Computed values

When the reaction TiCpNCl2* + H* → TiCpNCl* + HCl* on N/Ti-terminated TiN(100) is calculated with harmonic transition-state theory on r2SCAN+rVV10//rev-vdW-DF2 (remark: the same calculation in rev-vdW-DF2 missed its lab check on barriers; a lower minimum lies just before the saddle; probably too high; only an estimate, as no saddle converged; a reactant or product has no intact minimum), the log10 of the forward rate constant in s⁻¹ at 200 °C, per site at unit coverages is -9.4, the log10 of the forward rate constant in s⁻¹ at 300 °C, per site at unit coverages is -5.0 and the log10 of the forward rate constant in s⁻¹ at 400 °C, per site at unit coverages is -2.0.

We ran harmonic transition-state theory on rev-vdW-DF2 on the reaction Ru(PhEt)(chd)* → Ru(cyclo[C(CHCH3)CHCHCHCHCH])(chd)* + H* on Ru(0001) precovered with 0.6 PhEt per nm² (1.59 nm² cell, PhEt: ethylbenzene, chd: 1,3-cyclohexadiene) (remark: this method missed its lab check on clean surfaces' barriers; may be too fast, as any rise to the separated fragments isn't counted) and found that its decadic logarithm of the forward rate coefficient in s⁻¹ at 200 °C is 10.9, its decadic logarithm of the forward rate coefficient in s⁻¹ at 300 °C is 11.3 and its decadic logarithm of the forward rate coefficient in s⁻¹ at 400 °C is 11.6.

We ran harmonic transition-state theory on optB88-vdW//rev-vdW-DF2 on the reaction Ir(EtCp)(cod)* → Ir(cod)* + (EtCp)* on Al/Ir-terminated IrAl(110) (cod: 1,5-cyclooctadiene) (remark: the same calculation in rev-vdW-DF2 missed its lab check on barriers; the saddle is mainly another motion than the bond's breaking) and found that its decadic logarithm of the forward rate coefficient in s⁻¹ at 200 °C is -0.8, its decadic logarithm of the forward rate coefficient in s⁻¹ at 300 °C is 1.6, its decadic logarithm of the forward rate coefficient in s⁻¹ at 400 °C is 3.2, its log10 of the reverse rate constant in s⁻¹ at 300 °C, per site at unit coverages is -15.2 and its log10 of the reactive sticking probability at 300 °C is -6.6.

When H loss from cyclo[CH2CH2CH2CHCH]* to the surface, giving cyclo[CH2CH2CHCHCH]* + H*, on Ir(211) is calculated with harmonic transition-state theory on rev-vdW-DF2 (remark: this method missed its lab check on barriers), the decadic logarithm of the forward rate coefficient in s⁻¹ at 200 °C is 11.5, the decadic logarithm of the forward rate coefficient in s⁻¹ at 300 °C is 11.8, the decadic logarithm of the forward rate coefficient in s⁻¹ at 400 °C is 12.1, the log10 of the reverse rate constant in s⁻¹ at 300 °C, per site at unit coverages is 4.8 and the log10 of the reactive sticking probability at 300 °C is 0.0.